R-3c Ni3C(01-12)/Fm-3m Li3Sb(110) interface, lattice match 2 by r²SCAN+rVV10 (remark: this method failed a lab check: work of separation) -> work of separation 2.27 J/m2
P6_3/mmc V2AlC(0001)/P4_2/mnm TaO2(100) interface by r²SCAN+rVV10 -> work of separation 3.93 J/m2, shortest interfacial contact distance 2.06 angstrom, work function difference (film minus the substrate) 0.609 eV
I4/m Hf5Te4(110)/Fm-3m Na2O(110) interface by r²SCAN+rVV10 (remark: this method failed a lab check: work of separation) -> work of separation 1.17 J/m2
Fm-3m Pt(111)/F-43m GaSb(111)A interface, lattice match 3 by r²SCAN+rVV10 (remark: this method failed a lab check: work of separation) -> work of separation 2.81 J/m2
R-3m BaSiF6(11-20)/P-4m2 CdZnTe2(100) [zincblende (110)] interface by r²SCAN+rVV10 -> work of separation 0.175 J/m2, shortest interfacial contact distance 3.10 angstrom, potential step due to the interface dipole -0.0152 eV
I4/mmm Na2HgO2(001)/P6_3/mmc InSe(0001) interface by r²SCAN+rVV10 -> work of separation 0.250 J/m2, shortest interfacial contact distance 3.02 angstrom, potential step due to the interface dipole -0.467 eV
R-3c LaCuO3(10-14)/P6_3/mcm Zr5Si3(10-10) interface by r²SCAN+rVV10 -> work of separation 5.07 J/m2, shortest interfacial contact distance 1.72 angstrom, work function difference (film minus the substrate) 1.96 eV
Fm-3m Ni(110)/F-43m CdSe(110) interface by r²SCAN+rVV10 (remark: this method failed a lab check: work of separation) -> work of separation 1.93 J/m2
P6_3mc CdS(10-10)/P2_1 Te2O5(10-1) interface, lattice match 2 by r²SCAN+rVV10 -> work of separation 0.619 J/m2, shortest interfacial contact distance 1.64 angstrom, potential step due to the interface dipole -0.208 eV
I4/mcm Mo5Ge3(100)/P4/mbm RbAlF4(001) interface by r²SCAN+rVV10 (remark: this method failed a lab check: work of separation) -> work of separation 0.284 J/m2
F-43m CdS(110)/F-43m CuI(110) interface by r²SCAN+rVV10 -> work of separation 0.846 J/m2, shortest interfacial contact distance 2.22 angstrom, potential step due to the interface dipole 0.0954 eV
P6_3mc ZnO(0001)A/R-3m YOF(0001) interface by r²SCAN+rVV10 -> work of separation 1.05 J/m2, shortest interfacial contact distance 2.15 angstrom, potential step due to the interface dipole 0.602 eV
P4_2/mnm MgF2(100)/F-43m BN(110) interface by r²SCAN+rVV10 -> work of separation 0.711 J/m2, shortest interfacial contact distance 1.51 angstrom, potential step due to the interface dipole -2.09 eV
P6_3/mmc MoSe2(0001)/F-43m BeS(110) interface, lattice match 2 by r²SCAN+rVV10 -> work of separation 0.234 J/m2, shortest interfacial contact distance 3.46 angstrom, potential step due to the interface dipole 0.0431 eV
Fm-3m LiI(100) on Cmcm Sr3Sn2O7(100) by r²SCAN+rVV10 -> work of separation 0.926 J/m2, shortest interfacial contact distance 1.92 angstrom, potential step due to the interface dipole 2.94 eV
Fm-3m KCl(100)/F-43m BeS(100) interface by r²SCAN+rVV10 -> work of separation 0.537 J/m2, shortest interfacial contact distance 2.01 angstrom, potential step due to the interface dipole -0.553 eV
Fm-3m LiI(100)/F-43m AlSb(100) interface, lattice match 2 by r²SCAN+rVV10 -> work of separation 0.502 J/m2, shortest interfacial contact distance 2.83 angstrom, potential step due to the interface dipole -1.61 eV
R-3c Al2O3(0001) on Fm-3m LuN(100) by r²SCAN+rVV10 -> work of separation 2.02 J/m2, shortest interfacial contact distance 1.86 angstrom, potential step due to the interface dipole -0.891 eV
Fm-3m NaBr(100) on Pnma CsPbBr3(010) by r²SCAN+rVV10 -> work of separation 0.369 J/m2, shortest interfacial contact distance 3.00 angstrom, potential step due to the interface dipole -0.489 eV
I4_1/amd YPO4(100)/P4_2/mmc PtS(100) interface, lattice match 2 by r²SCAN+rVV10 -> work of separation 0.559 J/m2, shortest interfacial contact distance 2.36 angstrom, potential step due to the interface dipole -0.359 eV
Fm-3m SrF2(110) on F-43m ZnSe(110) by r²SCAN+rVV10 -> work of separation 0.647 J/m2, shortest interfacial contact distance 2.07 angstrom, potential step due to the interface dipole -2.36 eV
I4/mmm In(110)/F-43m LiZnN(110) interface by r²SCAN+rVV10 (remark: this method failed a lab check: work of separation) -> work of separation 1.00 J/m2
F-43m GaN(110)/Pa-3 RuTe2(110) interface, lattice match 2 by r²SCAN+rVV10 -> work of separation 0.838 J/m2, shortest interfacial contact distance 2.11 angstrom, potential step due to the interface dipole 0.0733 eV
Fm-3m CsF(100)/Imma Zn2SnO4(001) [spinel (100)] interface by r²SCAN+rVV10 -> work of separation 1.08 J/m2, shortest interfacial contact distance 2.00 angstrom
P4/mmm FePt(001)/Pm-3m SrTiO3(100) interface by r²SCAN+rVV10 (remark: this method failed a lab check: work of separation) -> work of separation 3.17 J/m2
P-3m1 Ta2C(10-10)/P6_3mc AlN(10-10) interface by r²SCAN+rVV10 (remark: this method failed a lab check: work of separation) -> work of separation 4.50 J/m2
P6_3/mmc Ho(0001)/P6_3mc AlN(0001)A interface by r²SCAN+rVV10 (remark: this method failed a lab check: work of separation) -> work of separation 3.52 J/m2
Pm-3m BaSnO3(110) on Pnma La2TiO5(100) by r²SCAN+rVV10 -> work of separation 2.22 J/m2, shortest interfacial contact distance 2.11 angstrom, potential step due to the interface dipole 1.52 eV
Fm-3m KF(100)/Pcca BiGaO3(001) interface by r²SCAN+rVV10 -> work of separation 0.490 J/m2, shortest interfacial contact distance 2.61 angstrom, potential step due to the interface dipole -1.69 eV
Fm-3m Ba2MgWO6(100) on Fm-3m NiO(100) by r²SCAN+rVV10 -> work of separation 2.34 J/m2, shortest interfacial contact distance 2.04 angstrom, potential step due to the interface dipole -0.208 eV
Fm-3m CaF2(110)/Pmc2_1 ScAlN2(110) [wurtzite (10-10)] interface, lattice match 2 by r²SCAN+rVV10 -> work of separation 1.31 J/m2, shortest interfacial contact distance 1.84 angstrom, potential step due to the interface dipole -1.51 eV
Im-3m Fe(100) on P4/nmm BiOCl(001) by r²SCAN+rVV10 (remark: this method failed a lab check: work of separation) -> work of separation 0.539 J/m2